DFT results

crystal  symmetry  system  method  remark  result
O-vacancy center plus extra N in the near-interface region of the Al2O3/Ge(001) structure  -  0.4 Å into amorphous Al2O3 from interface 1, the upper Ge(001) face against Al2O3  HSE06  one site in one model; not checked against measurements  passivation reaction energy (negative if exothermic) exchanging atoms with N2 molecules (Fermi level at mid-gap of Ge) -0.14 eV; passivation reaction energy (negative if exothermic) from NH3, releasing 3/2 H2 (Fermi level at mid-gap of Ge) 0.97 eV
Mg3CdTe4  P-43m  Fe on Cd's site, an ordered alloy  r2SCAN+rVV10 with HSE06 band edges  such peaks were too low in GaN; this method missed its lab check on levels  emission peak if radiative (electron capture at charge +1) 1.74 eV
beta-gallia  C2/m, No. 12  substitutional S on the O site (SO), 3-coordinate O site, mean O–Ga bond length 1.91 Å, spin-only moments 0 μB (charge +2) and 1 μB (charge +1)  HISS  a lower electronic state was found; one charge is never the lowest (negative U); such values missed their lab check  relaxation energy (charge +2, from the geometry of charge +1) 3.50 eV
the reactant complex of the gas-phase abstraction Si(CH3)3(N(CH3)2) + Br → Si(CH2)(CH3)2(N(CH3)2) + HBr  -  doublet  ωB97X-D3(BJ)  -  entropy at 298 K and 1 bar relative to the separated reactants -126.8 J/(mol K); N-Br distance (additional bond between the two reactants) 2.52 Å; N-Br Mayer bond order (additional bond between the two reactants) 0.41; total Hirshfeld charge on the first reactant's atoms 0.24 e; net spin population on the first reactant's atoms 0.42
amorphous In-Zn-O with In:Zn = 1:3  -  O atom (bonded to 4 Zn; 2.88 Å from the defect) at interstitial H (charge +1; as a hydroxyl; nearest metals Zn at 2.3 Å, Zn at 2.4 Å, In at 2.6 Å, In at 2.8 Å and In at 2.9 Å)  r²SCAN  such values missed their lab check; a learned potential made the glass  quadrupole coupling C_Q of ¹⁷O 1.71 MHz; field-gradient asymmetry η 0.41
an NbOI2-type monolayer of NbOI2  -  at +4% strain along the metal-oxygen chain axis with the other axis held, relaxed from a polar start  r2SCAN+rVV10  not checked against measurements  valence band maximum relative to the vacuum above (at X) -5.541 eV; conduction band minimum relative to the vacuum above (at Y) -4.112 eV
Zn(C2H5)2 on the (110) surface of molybdenum precovered with 3.6 C2H5 species per nm²  -  surface cell area 1.12 nm²  rev-vdW-DF2  the layer rearranges into a higher form than its reference, and a lower one may exist; an adsorbed state may be short-lived  work function change on adsorption 0.36 eV
monoclinic Al7BN8  Cm, No. 8  substitutional Mn on the B site (MnB), ordered compound, μ_i set to the pure elements  rev-vdW-DF2 with HSE06 band edges  not checked against measurements  formation energy with Fermi level in mid gap 0.89 eV; most stable charge with Fermi level in mid gap -1 e
Ge(100)-(2×1), with one H on each dimer atom  -  N atom (in C6H18N3Ti; bonded to 2 C and Ti; one of 3 alike) of the adsorbed product of the step Ge-H* + Ti(NMe2)4 → Ge-Ti(NMe2)3* + HNMe2, coverage 0.78 per nm²  r2SCAN ΔSCF on r2SCAN+rVV10 geometries  its lab check passed, but had no case like this; the product may have lower forms  core-level N 1s binding energy (from the vacuum level of the adsorbate-free surface, calibrated to one measured line) 402.90 eV
h-boron nitride  P6_3/mmc, No. 194  substitutional O on the N site adjacent to substitutional O on the N site (ON–ON), charge state 0, C1 symmetry, experimental lattice parameters  PBEsol  -  mean distance from O to 2 B neighbours (for the defect's O with the longer distance to its nearest B) 1.386 Å; mean distance from O to 2 B neighbours (for the defect's O with the shorter distance to its nearest B) 1.392 Å
AlAs (aluminium arsenide)  -  F interstitial defect (F_i), q = -1  r²SCAN  -  on-site force constant of F (softest direction) 3.6 eV/Å²; on-site force constant of F (intermediate direction) 6.0 eV/Å²; on-site force constant of F (stiffest direction) 6.5 eV/Å²
Sc substituting for one Al atom at a depth of 1.1 Å in Al-terminated Al3Ta(110)  -  -  BEEF-vdW on rescaled rev-vdW-DF2 geometries  the same calculation in rev-vdW-DF2 missed its lab check on pure metals  substitution energy (Sc taken from solid Sc, Al returned to solid Al) 0.54 eV; segregation energy (from the like site 4.0 Å deep, negative if this site is favored) -0.14 eV
AlN (aluminium nitride)  -  substitutional Mn on the Al site (MnAl), charge +1, spin 3/2, about Cs symmetry, nucleus: Mn with 4 N at 1.87 to 1.90 Å, part of the defect and with the most spin  DD-PBE0 on HSE06 geometries  -  net spin on the atom (in its Voronoi cell) 3.028 electrons
hydrogenated amorphous silicon carbide (SiC:H) with 42% H (modelled as Si40C44H60)  -  reaction Si-H + H2S → Si-SH + H2 of one molecule with one Si-H bond, at one 1.49 Å bond picked for a low product, with the attacked Si bonded to 1 H and 3 C, and the leaving H to 1 Si  r2SCAN on r2SCAN+rVV10 geometries  barely checked against measurements; the glass is a bond-switching model; probably about 0.2 eV too low, to judge by coupled cluster on molecules  transition-state energy (relative to the free gas and the empty glass) 2.35 eV; activation barrier (from the molecule's lowest state beside the bond) 1.37 eV
O_i near the a-HfO2/a-SiO2 interface  -  host: amorphous HfO2, depth from interface 2: 2.1 Å, coordination at charge 0: 1 Hf + 1 Si, at charge -2: 2 Hf + 1 Si  HSE06  one site in one model; the defect moves or rebonds away from this site; its depth differs with its charge; this method missed its lab check  transition level above valence band of amorphous HfO2 (0/-2) 1.89 eV; transition level below conduction band of amorphous HfO2 (0/-2) 3.66 eV; transition level above valence band of amorphous SiO2 (0/-2) 2.36 eV; transition level below conduction band of amorphous SiO2 (0/-2) 5.11 eV
aqueous-phase H2O2/HCl oxidation of the Si–Si bond in a SiH(SiH3)(OH)-SiH3 cluster representing silicon  -  3 extra waters included explicitly, relative to the preassociated etchant at 1 M, multistep oxidation path  LC-ωPBE-D3(BJ)/SMD//B3LYP-D4  this method missed its lab check  Gibbs energy of the reactant complex relative to the separated reactants (25 °C) 12.4 kJ/mol; Gibbs energy of the first transition state relative to the separated reactants (Si-O forms and 2 H transfers, 25 °C) 46.7 kJ/mol; Gibbs energy of the intermediate relative to the separated reactants (adduct, 25 °C) 38.9 kJ/mol; Gibbs energy of the second transition state relative to the separated reactants (2 Si-O bonds form, Si-Si breaks, O-O breaks and H transfer, 25 °C) 116.6 kJ/mol; Gibbs energy of the product complex relative to the separated reactants (25 °C) -511.8 kJ/mol
Si2H6* dissociation to SiH3SiH2* + H* on the (111) face of Si-terminated CoSi2 carrying 1.3 ⁱPr-amd per nm²  -  1.49 nm² cell, iPr-amd: N,N'-diisopropylacetamidinate  r2SCAN+rVV10//rev-vdW-DF2  not checked against measurements  reaction energy (each species adsorbed separately) -1.35 eV
α-In2Se3-type GaInSeTe2 monolayer, atomic planes Te/Ga/Se/In/Te from bottom to top  -  AbCaB structure with sixfold metals and centred central anion on the polar form's lattice, measured from the polar form whose fourfold metal lies below  HSE06 on r2SCAN+rVV10 geometries  not checked against measurements  energy relative to the polar form 882.10 meV per 5-atom cell
aqueous conversion of [Hf(C5H7O2)2(OH)2(H2O)] (pentagonal bipyramidal, singlet, ligand bound by 4 carbonyl O) to [Hf(C5H7O2)2(OH)2] (octahedral, singlet, ligand bound by 4 carbonyl O)  -  balanced by liquid water; ligand, in any protonation state: acetylacetonate  PBE0-D3(BJ)/SMD//B3LYP-D4 with no outer waters  not checked against measurements  standard Gibbs energy change at 25 °C -23.0 kJ/mol
bare β-Si3N4(0001)  -  Co atom (bonded to 7 C, and to Si of the surface) of intact adsorbed CoCp(CO)2, coverage 0.67 per nm²  r2SCAN+rVV10  the surface is metastable, as it has a lower form  shortest bond length Co-C 1.83 Å; longest bond length Co-C 2.10 Å; bond length Co-Si (to the surface) 2.19 Å; height above the adsorbate-free surface's top heavy atom 1.6 Å
shorted capacitor of tetragonal (P42/nmc) Hf0.5Zr0.5O2 (100) between RuAl(110) electrodes  -  8 cation planes thick, ordered alloy, clamped to the polar phase's lattice, pseudocubic indices, fourfold axis in the plane along the polar phase's long axis, CsCl-type RuAl strained to fit the film, abrupt single-domain model  spin-polarized r2SCAN+rVV10 on geometries relaxed without spin  not checked against measurements  energy relative to the same capacitor with a polar film 58 meV per formula unit
zinc at the coincidence-lattice interface between the (110) face of Mo and the (0001) face of Ru  -  one solute per 1.05 nm² of interface, lattice-matched at 15:16 surface cells with a 24.7° twist, mismatch strain of 3% and 0.9% taken up by Ru  r²SCAN  not checked against measurements; an idealized interface, with no sites tried inside the Ru  segregation energy from a substitutional site in bulk Mo (negative if bound) (most stable site) -0.49 eV
Nb_3 supported on non-terminated Si(100) with a p(2×2) buckled-dimer structure  -  energetically preferred 3D or upright adsorption geometry  r2SCAN+rVV10  may include a change of the surface itself; an atom lies within the surface  shortest Nb-Nb distance within the cluster 2.58 Å; shortest distance to a surface Si atom 2.46 Å; net Bader charge on the cluster 1.93 e; net Hirshfeld spin moment on the cluster 0.3 μB; adhesion energy against the free cluster frozen in this shape (positive if bound) 10.71 eV
amorphous Al2O3 on amorphous In3GaZn2O8  -  O vacancy with added H and F (charge +2; 1.5 Å into the amorphous Al2O3 from the interface; nearest its centre are F at 1.2 Å, Al at 1.4 Å and O at 1.7 Å) in a stack  PBEsol on HSE06 geometries  atoms' shifts narrowly missed their lab check; one small model of the interface; includes a wider rearrangement of the stack  initial-state Al 2p binding-energy shift caused by the defect (one atom 3.3 Å from the defect's centre) 0.40 eV; initial-state Al 2p binding-energy shift caused by the defect (one atom 3.4 Å from the defect's centre) 0.30 eV; initial-state O 1s binding-energy shift caused by the defect (one atom 3.4 Å from the defect's centre) 2.89 eV; initial-state O 1s binding-energy shift caused by the defect (one atom 3.5 Å from the defect's centre) 0.58 eV; initial-state O 1s binding-energy shift caused by the defect (one atom 3.8 Å from the defect's centre, the lower in value of 2 sorts there) 0.41 eV; initial-state O 1s binding-energy shift caused by the defect (one atom 3.8 Å from the defect's centre, the higher in value of 2 sorts there) 1.02 eV